DFT results

compound	symmetry	system	method	remark	²⁷Al isotropic hyperfine coupling constant [MHz]	²⁷Al dipolar hyperfine coupling b (A_∥ = a_iso + 2b) [MHz]
α-Al2O3	R-3c	Mo on Al's site, charge -1, spin 1, about C3 symmetry, nucleus: Al with 6 O at 1.85 to 2.00 Å, 3.57 Å from the atom with the most spin, mean of 3 alike	PBEsol on HSE06 geometries	the isotropic part lacks core polarization	8.28	0.70
wurtzite AlN	-	B substitutional on Al complexed with a Mg substitutional on Al (B_{Al}–Mg_{Al}), charge +1, spin 1, about Cs symmetry, nucleus: Al with 4 N at 1.87 to 1.91 Å, 6.03 Å from the atom with the most spin	PBEsol on HSE06 geometries	the isotropic part lacks core polarization	-7.78	0.52